SevenNet-0+D3(BJ) (machine-learned potential) predicts that a neutral tellurium monovacancy (site 2 of 4) in Mg2Zn5Te7 [Imm2] (28-atom cell, from the pure elements) has an E_f of 3.00 eV.
hybrid DFT (HSE06) gives InAl2GaAs2Sb2 [Cm] an electron effective mass of 0.12 mₑ.
hybrid DFT (HSE06) predicts that the Ca2BiF (110) surface [P2_1/c] (10.6 Å film) has a calculated energy gap of 1.25 eV.
r²SCAN+D4 gives a neutral cadmium monovacancy (site 2 of 2) in Mg3Cd3Zn2Se8 [P-4] (32-atom cell) (remark: doubtful: the moment doesn't fit the electron count, so bands are partly filled on this k-mesh) a net magnetic moment of the simulation cell (spin only) of 1.801 μB and a maximum spin magnetic moment on a single atom of 0.277 μB.
DFT (r2SCAN) predicts that nickel on the aluminum site in LaYAl2 [Fm-3m] (1 in 16) (remark: doubtful) has a substitution energy of 0.92 eV.
hybrid DFT (HSE06) predicts that zirconium on the scandium site (site 2 of 2) in ScInGaN3 [P3m1] (1 in 6) (remark: doubtful) has a net magnetic moment of the simulation cell (spin only) of 0.500 μB and a maximum spin magnetic moment on a single atom of 0.106 μB.
PET-MAD-S 1.6 (machine-learned potential) gives the BaLaS2F (100) surface [P4/nmm] (8.3 Å film) a surface energy σ of 0.72 J m⁻².
DFT (r2SCAN) gives yttrium on the calcium site in CaCuF5 [C2/c] (1 in 4) (remark: not the ground state) a unit-cell parameter a of 8.909 angstrom, a cell parameter along the b axis of 6.355 angstrom, a lattice parameter c of 7.589 angstrom, a mean dopant–neighbour distance over the 7 closest atoms of 2.240 angstrom and a ΔV/V (per-atom volumes) of 0.553 %.